Calculated properties

L10 PdZn (space group P4/mmm)
functional: DFT-PBEsol
remark: not checked against measurements
EPC constant λ: 0.163
λtr (∥ a): 0.163
transport EPC constant λtr (c axis): 0.197
ω_log: 13.4 meV

amorphous In-Ga-Zn oxide (In:Ga:Zn = 2:1:1), O atom (bonded to 3 In and 1 Zn; to 3 In without the defect; 3.01 Å from the defect) at an O vacancy holding one H (charge -1; as H on metal; the missing O was bonded to 1 In and 2 Ga; nearest metals Ga at 1.9 Å, In at 2.0 Å, Ga at 2.7 Å, Zn at 3.1 Å and Zn at 3.3 Å)
functional: DFT-r2SCAN
remark: such values missed their lab check; a learned potential made the glass; it may ionize in a larger cell; metals trap two of the electrons, and in HSE06 such forms are almost never as stable as charge +1
C_Q(¹⁷O): 2.46 MHz
EFG tensor asymmetry: 0.36

β-Si3N4, Rh incorporated on the Si sublattice (Rh_{Si}), M_tot = 2 μ_B at q = -1, M_tot = 3 μ_B at q = -2
functional: HISS
remark: such values missed their lab check
0 K emission peak width (FWHM) for capture of a CBM electron by the -1 charge state: 0.58 eV
0 K emission peak width (FWHM) for capture of a VBM hole by the -2 charge state: 0.53 eV

the gas-phase dissociation SnMe3(NEt2) → SnMe2(NEt2) + CH3
functional: B2GP-PLYP-D3(BJ)//ωB97X-D3(BJ)
remark: not checked against measurements
bond dissociation energy (BDE) at 0 K: 2.76 eV

dissociative electron attachment to gas-phase ZrCl(OH)3 yielding Zr(OH)3⁻ + Cl
functional: CCSD(T)//ωB97X-D3(BJ)
remark: not checked against measurements
thermochemical reaction threshold ΔE(0 K): 4.75 eV

F-atom loss on electron ionization of gaseous AlHFCl (products: AlHCl⁺ + F + 2 e⁻)
functional: ωB97M-V//ωB97X-D3(BJ)
remark: not checked against measurements
thermochemical reaction threshold ΔE(0 K): 14.06 eV

a 4-atom Pd cluster on bare AlN(10-10), lowest form found, unreacted with the surface
functional: r2SCAN+rVV10
remark: this method missed its lab check; this method wrongly makes the bulk metal magnetic
formation energy per metal atom (reference: bulk metal): 0.98 eV

aqueous-phase scission of the germanium–oxygen bond in GeF3-OGe(OH)3 (a molecular model for GeO2) by HF, 3 added explicit waters, c(etchant) = 1 mol/L, along the associative path
functional: r2SCAN-D4/SMD//B3LYP-D4
remark: this method missed its lab check
Gibbs energy change from the separated reactants to the fifth transition state (Ge–O bond rupture) at 25 °C: -30.9 kJ/mol
G(product complex) − G(separated reactants) at 25 °C: -66.1 kJ/mol

clean surface of InGaZnO4 in the amorphous phase, Zn atom (bonded to 2 C, and to O and Zn of the surface) of intact adsorbed ZnEt2, 0.86 nm⁻² coverage
functional: r2SCAN ΔSCF on r2SCAN+rVV10 geometries
remark: its lab check passed, but had no case like this; one small patch, and a learned potential made the glass; its calibration, in a metal, may not carry over; at best metastable, as a reacted form is lower
binding energy Eb of the zinc 2p3/2 level with respect to the vacuum level of the surface without adsorbates (calibrated to one measured line): 1027.97 eV

a single Cu adatom on two layers of pseudomorphic W on Ta(110)
functional: transition-state theory on PBEsol with r2SCAN+rVV10's prefactor
remark: not checked against measurements; the added element's arrangement is assumed
single-path hopping rate in the most favourable direction at 25 °C: 370000 s⁻¹
single-path hopping rate in the most favourable direction at 100 °C: 6.7e+06 s⁻¹
single-path hopping rate in the most favourable direction at 250 °C: 1.8e+08 s⁻¹
single-path hopping rate in the most favourable direction at 400 °C: 1.1e+09 s⁻¹

single gas-phase pair of neutral K and La atoms, lowest state found, E(AB) − E(A) − E(B)
functional: scalar-relativistic MP2
remark: not checked against measurements; less sure, as one determinant describes the pair poorly
interatomic potential at 0.4 Å: 3342.8 eV

cerium-doped tetragonal-phase HfO2 (P42/nmc), doping level 37.5% of cation sites, cell and ions relaxed to zero stress, single Hf20Ce12O64 SQS cell
functional: DFT-PBEsol
remark: not checked against measurements; the tetragonal cell is distorted, and is tetragonal only on average
average high-frequency dielectric constant ε∞: 6.21

antipolar Pbca ZrO2 (001) slab in vacuum (8 cation layers), indexing cell: 10.1 × 5.3 × 5.1 Å, adsorbates: none
functional: r2SCAN+rVV10
remark: not checked against measurements
surface energy σ (mean of both faces): 2.0 J/m²
ΔE vs. bulk monoclinic (P21/c): 439.3 meV per cation
parent-crystal ΔE vs. bulk monoclinic (P21/c): 21.0 meV per cation
vacuum-level difference ΔE_vac between the two sides (absolute value): 0.00 eV

P21/c HfO2 with 6.25% of the cations replaced by In, charge-balanced by O vacancies at 1.56% site concentration, on a (111) polar-phase template at -2% epitaxial strain, in its own energetically favored orientation, one Hf30In2O63 quasirandom configuration
functional: r2SCAN+rVV10
remark: the monoclinic phase is strongly distorted
mass per unit volume: 9.992 g/cm3
ω_eff of the polar phonons: 305 1/cm

an isolated pair of neutral Co and Sb atoms, lowest electronic state found, head-on collision, by centre-of-mass energy
functional: scalar-relativistic PBE0
remark: not checked against measurements
closest-approach distance at 1 eV: 1.892 Å
closest-approach distance at 3 eV: 1.786 Å
closest-approach distance at 10 eV: 1.596 Å
closest-approach distance at 30 eV: 1.368 Å
closest-approach distance at 100 eV: 1.100 Å
closest-approach distance at 300 eV: 0.860 Å

gas-phase reaction CF2CCHC(CF2)OH → CF2CCCCF2 + H2O
functional: ωB97M-V//PBE0-D3(BJ)
remark: not checked against measurements
molar reaction enthalpy at 298 K: 135.1 kJ/mol

H2(ads) on C2H5-precovered Ru(0001) with a C2H5 areal density of 5.9 × 10^14 cm⁻², 1.02 nm² of surface per periodic cell
functional: RPBE//rev-vdW-DF2
remark: the same calculation in rev-vdW-DF2 missed its lab check on clean surfaces; a stray imaginary mode, so a lower structure may lie near; an adsorbed state may be short-lived
adsorption energy E_ads (negative = bound): 0.04 eV

dehydrated a-SiO2 (strained, exposed Si sites, 1.4 free OH nm⁻²), C atom (bonded to 3 H and O) of intact adsorbed MeOH, 0.69 nm⁻² coverage
functional: HSE06 ΔSCF on r2SCAN+rVV10 geometries
remark: not checked against measurements; one small patch, and a learned potential made the glass; the surface is metastable, as it has a lower form
C 1s CLS (reference: C bonded to 3 H and O in gas-phase MeOH): 1.31 eV

transfer of a single iodine atom from adsorbed Al(CH3CH(CH3)O)I2 to the aluminum-terminated Al3Ti(110) surface leaving adsorbed Al(CH3CH(CH3)O)I
functional: rev-vdW-DF2
remark: this method missed its lab check; the top lies below the separated reactants or products
activation barrier relative to the adsorbed reactant: 0.12 eV
ETS relative to the gas-phase reactant: -2.81 eV

amorphous In-Zn-O with In:Zn = 1:1, O atom (bonded to 1 In and 3 Zn; 3.35 Å from the defect) at an O vacancy (charge 0; the missing O was bonded to 2 In and 3 Zn; nearest metals Zn at 1.7 Å, In at 2.0 Å, Zn at 2.2 Å, Zn at 2.6 Å and In at 2.6 Å)
functional: LAK on r2SCAN geometries
remark: such values missed their lab check; a learned potential made the glass
C_Q(¹⁷O): -2.51 MHz

free-standing Hf0.5Zr0.5O2 slab (parent phase: polar orthorhombic Pca21, orientation: (100), cation layers: 6), polar axis: c, ordering: alternate Hf/Zr planes, surface substitution: O → NH, count on each face: 1 per 26 Å² cell
functional: r2SCAN+rVV10
remark: not checked against measurements
average cation Bader charge in cation layer 1 (counted from the positive polar surface): 2.55 e
average cation Bader charge in cation layer 2 (counted from the positive polar surface): 2.66 e
average cation Bader charge in cation layer 3 (counted from the positive polar surface): 2.67 e
average cation Bader charge in cation layer 4 (counted from the positive polar surface): 2.67 e
average cation Bader charge in cation layer 5 (counted from the positive polar surface): 2.66 e
average cation Bader charge in cation layer 6 (counted from the positive polar surface): 2.55 e

SiFI on Ni/Si-terminated NiSi(111)
functional: rev-vdW-DF2
remark: the surface itself rearranges; an adsorbate has partly split
d_min(Si–Ni), adsorbate Si to surface Ni: 2.25 Å
nearest-neighbor distance from adsorbate Si to surface Si: 2.36 Å
d_min(I–Si), adsorbate I to surface Si: 2.56 Å
F–Si bond length in the adsorbate: 1.62 Å
Si–I bond length in the adsorbate: 3.04 Å

polar orthorhombic Hf0.5Zr0.5O2 (space group 29) with cation-site Ca at 3.12% and compensating O vacancies on 1.56% of the O sublattice, (001) film, in-plane biaxial strain +1%, a single quasi-random Zr16Hf15CaO63 configuration
functional: r2SCAN+rVV10
mean qB(Ca): 1.58 e
mean qB(Hf): 2.73 e
mean qB(Zr): 2.69 e
mean qB(O): -1.36 e

ML WS2 atop polar ML CuBiP2S6, (2×2)/(1×1) heterostructure, polar layer lattice-matched by strain and polarized away from the WS2 on its Cu-free face
functional: HSE06 on r2SCAN+rVV10 geometries
remark: not checked against measurements
valence band maximum relative to the vacuum above (at Γ in the supercell's folded zone): -6.091 eV
fraction of the VBM state localized on layer 1 from the bottom: 6 %
fraction of the VBM state localized on layer 2 from the bottom: 94 %
conduction band minimum relative to the vacuum above (at K in the supercell's folded zone): -3.956 eV
layer 1 contribution to the CBM (layers counted from the bottom): 90 %
layer 2 contribution to the CBM (layers counted from the bottom): 10 %

gas-phase reaction HfI4 + HOSiH2OSiH2OH → Hf(OSiH2OSiH2OH)I3 + HI, second reactant: a molecular model of a pair of neighbouring silanols; surface modeled: silica
functional: ωB97M-V//ωB97X-D3(BJ)
remark: not checked against measurements; a proton relay through the neighboring OH wasn't searched, and can be far lower; another of the model's groups binds in the highest saddle, which may lie too low
activation enthalpy at 298 K relative to the separated reactants on the singlet surface: -63.3 kJ/mol

gas-phase reaction AlMe2Cl → AlMeCl + Me
functional: a collision-limit estimate on ωB97M(2)//PBE0-D3(BJ)
remark: not checked against measurements
log10(k∞,max/s⁻¹) at 200 °C: -20.8
log10(k∞,max/s⁻¹) at 300 °C: -14.0
log10(k∞,max/s⁻¹) at 400 °C: -9.3

GaN (wurtzite), Mg content 4.17% and Hf content 4.17% of cation sites, σ = 0, Ga44Mg2Hf2N48 SQS (one configuration), homogeneous P reversal, wurtzite → h-BN-like → inverted wurtzite
functional: HSE06 on r2SCAN+rVV10 geometries
remark: not checked against measurements
activation barrier for ferroelectric switching: 418.0 meV per formula unit

tetragonal Zn11Ca (space group I4_1/amd, no. 141), r2SCAN-relaxed structure
functional: PBEsol + Boltzmann transport with a constant mean free path
remark: the same calculation in r2SCAN missed its lab check; the mean Hall coefficient's sign depends on the scattering that is assumed
ordinary low-field Hall coefficient RH for B ∥ a at 295 K (negative for electrons): 2.82 ×10⁻¹⁰ m³/C
ordinary part of the weak-field Hall coefficient at 295 K for H//c (RH < 0 if electron-like): 1.32 ×10⁻¹⁰ m³/C
directionally averaged low-field Hall coefficient R0 at T = 295 K: 2.32 ×10⁻¹⁰ m³/C

amorphous LaAlO3, reaction La-O + H2O → La-OH + H-O of one molecule with one La-O bond, at one 2.48 Å bond picked as typical, with the attacked La bonded to 8 O, and the leaving O to 4 La at angles of 94°, 98° and 147° to the bond
functional: r2SCAN+rVV10
remark: a learned potential made the glass; other bonds change too; the attacked bond doesn't fully break
zero-point energy correction to the transition-state energy relative to the free gas and the empty glass: 0.02 eV
zero-point energy correction to the reaction energy (relative to the free gas and the empty glass): 0.13 eV

bare Pt(111) surface, reaction MoCl5 → MoCl4* + Cl* at a full inhibitor layer of acetic acid (bound by AcOH → C2H3O2* + ½ H2; 7.2 per nm²), 1.67 nm² periodic slab, gas held at 10 Pa
functional: transition-state theory on rev-vdW-DF2//r2SCAN+rVV10
remark: not checked against measurements; a surface atom is drawn up, over an unknown barrier; an inhibitor lifts off the surface, over an unknown barrier; an unconfirmed saddle; each molecule is taken to wait as the bound ion; includes a rearrangement of the surface; the inhibitors move aside, over an unknown barrier; with estimated vibrations
log10 of the rate constant of the reverse reaction in s⁻¹ at 400 °C: 5.3

Ru(tmm)(CO)2 adsorbed on Al-terminated RuAl(100), tmm: trimethylenemethane
functional: rev-vdW-DF2
remark: a bond is so stretched that an adsorbate may be little more than its pieces
net Bader charge of the adsorbate: -3.15 e
change in work function due to adsorption of one adsorbate per 1.07 nm²: 1.21 eV
highest adsorbate normal-mode frequency (harmonic approximation): 3058 1/cm

Cu (space group Fm-3m), B-C pair (interstitial B and interstitial C), 108-site supercell
functional: DFT-r2SCAN
remark: not checked against measurements; the lone B has another site of nearly the same energy; only an order of magnitude, with no vibrational entropy
log10 of the equilibrium association constant K = [XY]/([X][Y]) in dilute solution at 100 °C (pair and free-solute concentrations per host atom): 5.2
log10 of the equilibrium association constant K = [XY]/([X][Y]) in dilute solution at 400 °C (pair and free-solute concentrations per host atom): 3.4